First-principles data

corundum (Al2O3), chlorine–silicon complex (ClO–SiAl), charge -1, spin 1/2, about C1 symmetry, nucleus: Cl with 3 Al at 2.13 to 2.22 Å, part of the defect, 2.71 Å from the atom with the most spin
functional: DD-PBE0 on HSE06 geometries
remark: the isotropic part lacks core polarization
Fermi contact term for ³⁵Cl: 45.5 MHz
axial part b of the chlorine-35 hyperfine interaction (where A∥ = a + 2b): 4.54 MHz